PBEsol run on SbTaS4, sheet finished: E_vac − E_F = 5.54 eV
rVV10 run on C49 titanium disilicide(001) (Cmcm), 3.6 Å film finished: computed energy band gap = 0.00 eV [observed: bulk TiSi2 (C49, Cmcm): band gap = 0 eV (metallic, no gap)]
HSE06 run on CaMg2Bi2 (P-3m1), (11-20) surface, 7.2 Å film finished: computed energy band gap = 0.82 eV
r2SCAN run on chalcopyrite silver indium selenide (I-42d), neutral Cuᵢ center, 32-atom cell, from the pure elements finished: formation enthalpy = 1.61 eV